Simulation summary

Crystal	Symmetry	System	Theory	Remark	Result
InGa2N3	Cmc21	-	r2SCAN with independent particles and G0W0's gap, at 589 nm	-	double refraction at 589 nm (if that is longer than the direct-gap wavelength) 0.019; refractive index n at 589 nm (below the direct band gap) 2.49
Fe13Ir3	P4/mmm	-	DFT (r2SCAN)	-	incompressibility 206 GPa
NiCuAl(130)	Cmcm	nonmagnetic calculation	DFT (r2SCAN)	-	specific surface energy 1.99 J/m²
CaBiO3	P21/c	(10-3) surface	r2SCAN+rVV10	may be polar	specific surface energy 1.00 J/m²
tetragonal iron hemiboride(321)	I4/mcm	-	DFT (r2SCAN)	-	specific surface energy 2.89 J/m²
CsSmSiS4	P212121	-	hybrid DFT (HSE06)	4f levels left out	calculated electronic band gap 3.82 eV
La2GeP	Cmcm	(101) surface	DFT (r2SCAN)	-	specific surface energy 0.73 J/m²
HfH2S	P-3m1	temperature: 300	r2SCAN+rVV10	-	c-axis lattice thermal conductivity at 300 K from the Boltzmann transport equation with r2SCAN 4.55 W/m-K
Ca5VN5	Pbcm	-	DFT (r2SCAN)	-	incompressibility 101 GPa
SrNb4O6	P4/mmm	-	DFT (r2SCAN)	-	ΔE_f -2.64 eV/atom
BaPdS2	Cmcm	wavelength: 430, thickness: 400, diameter: 20, bias: 0.8, gap: G0W0, bands: semilocal	G₀W₀@r2SCAN, with r2SCAN's spin-orbit correction	-	calculated photodiode band gap 1.17 eV
Heusler Ni2ZrIn	Fm-3m	gap: HSE06, wavelength: 365, period: 100, width: 30, height: 200	r2SCAN, with independent particles	-	365 nm refractive index (RI) of the film 3.24; optical constant k of the film at 365 nm 2.26